monoclinic HfO2 (P21/c), S on O's site next to interstitial Cu, charge 0, spin 1/2, on the O site with 3 Hf at a mean 2.08 Å, about C1 symmetry, nucleus: O with 4 Hf at 2.14 to 2.28 Å, 3.01 Å from the atom with the most spin | HSE (remark: this charge is never the stable one) | isotropic ¹⁷O hyperfine coupling a -14.6 MHz | axial ¹⁷O hyperfine coupling b (A∥ = a + 2b) -7.24 MHz | quadrupole coupling eQVzz/h of ¹⁷O -0.44 MHz | field-gradient asymmetry η 0.18 | net spin on the atom (in its Voronoi cell) 0.067 electrons | net s spin on the atom (in its PAW sphere) 0.002 electrons